DFT results

[PBEsol ΔSCF on HSE06 geometries] HfO2/SiO2 on Si0.75Ge0.25(001) strained to Si, Si atom (bonded to 3 Si at 2.35 to 2.37 Å and 1 Ge at 2.39 Å; 3.9 Å from the defect's centre; 7.3 Å into the Si0.75Ge0.25 from the Si0.75Ge0.25/SiO2 interface at the channel's upper face) at a Si vacancy (charge 0; spin moment 2 μB; 7.3 Å into the Si0.75Ge0.25 from the Si0.75Ge0.25/SiO2 interface at the channel's upper face) in a stack (remark: atoms' shifts narrowly missed their lab check; one small model of the interface; the alloy is an ordered stand-in; the frozen core made Si's shifts 12% too large in test molecules): initial-state part of the Si 2p shift (relative to the mean line inside the Si0.75Ge0.25 without the defect) = -0.10 eV, final-state (screening) part of the Si 2p shift (relative to the mean line inside the Si0.75Ge0.25 without the defect) = -0.05 eV